DFT results

DFT-PBEsol predicts that ordered Cs0.5Rb1.5MgSn (Pm, #6) has a volume per atom of 42.7 A^3/atom.
DFT-HSE06 predicts that Pt2TaSe3Te3 (P3m1, #156) (remark: doubtful: it includes the strain energy of another functional's geometry) has a formation energy from the elements of -0.49 eV/atom.
DFT-PBEsol gives Hf4Rh4Sb3As (P-43m) a hole conductivity effective mass (directional harmonic mean) of 0.355 m₀, a GH of 68.27 GPa, an E_Hill of 179.3 GPa, an elastic stiffness constant C11 of 241.4 GPa and an elastic stiffness constant C12 of 119.4 GPa.
vdW-DF-C09 predicts that C15H15N3O2 (P-1, #2) (remark: doubtful) has an electron effective mass m* of 4.81 m₀.